| crystal | theory | remark | result |
|---|---|---|---|
| amorphous Al$_2$O$_3$–La$_2$O$_3$–SrO (70.9 mol% Al$_2$O$_3$, 10.9 mol% La$_2$O$_3$, 18.2 mol% SrO) | r2SCAN+rVV10 | a learned potential made the glass | mean Born charge (Al) 2.66 e; mean Born charge (La) 3.87 e; mean Born charge (O) -1.92 e; mean Born charge (Sr) 2.48 e |
| amorphous ZnO-SnO$_2$-In$_2$O$_3$ (molar ratio 74.5:19.1:6.4) | r2SCAN+rVV10 | a learned potential made the glass | Cahill-Pohl minimum thermal conductivity at 300 K 0.95 W/(m K); Cahill-Pohl minimum thermal conductivity at high temperature 1.1 W/(m K); longitudinal speed of sound 5.14 km/s; transverse speed of sound 2.54 km/s |